Calculated properties

formula & case & theory & remark & BE(W 4f7/2) relative to the Fermi edge with single-line experimental calibration [eV] & W 4f7/2 binding energy shift relative to the substrate peak [eV] & W 4f7/2 BE shift from the substrate line (initial-state part only) [eV] & core-hole screening contribution to the W 4f7/2 BE shift relative to the substrate signal [eV] \\
\hline
bare W(110) & surface W atom (bonded to 10 W, and to Cl and Zr of the adsorbate; 0.1 Å above the adsorbate-free surface's top heavy atom; one of 4 alike) beside intact adsorbed ZrCl4, coverage 0.88 per nm² & r2SCAN ΔSCF on r2SCAN+rVV10 geometries & its lab check passed, but had no case like this; partly dissociated, with a bond stretched by over 18% & 31.24 & -0.15 & -0.02 & -0.13 \\